Calculated properties

Formula & Space group & Method & Result \\
\hline
Rb$_{3}$GeS$_{3}$ & C2/m, No. 12 & r2SCAN+rVV10 & lowest zone-centre optical mode frequency 43 cm⁻¹; highest zone-centre phonon wavenumber with the longitudinal-optical (LO) correction 403 cm⁻¹ \\
NaNbBr$_{2}$Cl$_{6}$ & P$\bar{1}$, No. 2 & r2SCAN+rVV10 & lowest zone-centre optical mode frequency -30 cm⁻¹; highest zone-centre phonon wavenumber with the longitudinal-optical (LO) correction 389 cm⁻¹ \\
CeBiO$_{3}$(IO$_{3}$) & Pca2$_{1}$, No. 29 & r2SCAN+D4 & lowest zone-centre optical mode frequency 40 cm⁻¹; highest zone-centre phonon wavenumber with the longitudinal-optical (LO) correction 780 cm⁻¹; smallest principal static dielectric constant 19.84 \\
NaCuO & I4/mmm, No. 139 & r2SCAN+rVV10 & lowest zone-centre optical mode frequency 74 cm⁻¹; highest zone-centre phonon wavenumber with the longitudinal-optical (LO) correction 652 cm⁻¹; ω$_{min}$ of the polar optical modes 155 cm⁻¹; birefringence in the static limit 0.38 \\
LiZn$_{2}$Cl$_{5}$ & P2$_{1}$, No. 4 & r2SCAN+rVV10 & lowest zone-centre optical mode frequency 46 cm⁻¹; highest zone-centre phonon wavenumber with the longitudinal-optical (LO) correction 440 cm⁻¹ \\
PbSnCl$_{4}$ & P2/m, No. 10 & r2SCAN+rVV10 & lowest zone-centre optical mode frequency -72 cm⁻¹; highest zone-centre phonon wavenumber with the longitudinal-optical (LO) correction 216 cm⁻¹ \\
YBiO$_{2}$Cl$_{2}$ & P2$_{1}$/m, No. 11 & r2SCAN+D4 & lowest zone-centre optical mode frequency 79 cm⁻¹; highest zone-centre phonon wavenumber with the longitudinal-optical (LO) correction 577 cm⁻¹; smallest principal static dielectric constant 8.31 \\
Ti$_{4}$NiH$_{5}$ & Imm2, No. 44 & PBEsol & lowest zone-centre optical mode frequency 110 cm⁻¹; highest Γ-point phonon frequency without LO–TO splitting 1410 cm⁻¹; in-phase vibration frequency of H and its periodic replicas 1279 cm⁻¹ \\
LiCaLaN$_{2}$ & P3m1, No. 156 & r2SCAN+rVV10 & lowest zone-centre optical mode frequency 99 cm⁻¹; highest zone-centre phonon wavenumber with the longitudinal-optical (LO) correction 562 cm⁻¹; mean infrared-active phonon frequency 136 cm⁻¹ \\
K$_{2}$Be$_{2}$TeS$_{4}$ & Cmcm, No. 63 & r2SCAN+rVV10 & lowest zone-centre optical mode frequency 18 cm⁻¹; highest zone-centre phonon wavenumber with the longitudinal-optical (LO) correction 619 cm⁻¹ \\
Rb$_{2}$SiP$_{2}$ & Ibam, No. 72 & r2SCAN+rVV10 & lowest zone-centre optical mode frequency 61 cm⁻¹; highest zone-centre phonon wavenumber with the longitudinal-optical (LO) correction 490 cm⁻¹ \\
ordered Hg$_{0.5}$Cd$_{0.5}$P$_{2}$ & Pc, No. 7 & r2SCAN+rVV10 & lowest zone-centre optical mode frequency 42 cm⁻¹; highest zone-centre phonon wavenumber with the longitudinal-optical (LO) correction 469 cm⁻¹ \\
LiAlS$_{2}$ & Pna2$_{1}$, No. 33 & r2SCAN+rVV10 & lowest zone-centre optical mode frequency 96 cm⁻¹; highest zone-centre phonon wavenumber with the longitudinal-optical (LO) correction 532 cm⁻¹; mean infrared-active phonon frequency 387 cm⁻¹ \\
Na$_{3}$TlF$_{6}$ & R3, No. 146 & r2SCAN+rVV10 & lowest zone-centre optical mode frequency 125 cm⁻¹; highest zone-centre phonon wavenumber with the longitudinal-optical (LO) correction 469 cm⁻¹ \\
NaLi3I4 & R-3m & r2SCAN+rVV10 & lowest zone-centre optical mode frequency 37 cm⁻¹; highest zone-centre phonon wavenumber with the longitudinal-optical (LO) correction 299 cm⁻¹ \\
cubic K$_{2}$SiF$_{6}$ & Fm$\bar{3}$m, No. 225 & r2SCAN+rVV10 & lowest zone-centre optical mode frequency 85 cm⁻¹; highest zone-centre phonon wavenumber with the longitudinal-optical (LO) correction 811 cm⁻¹ \\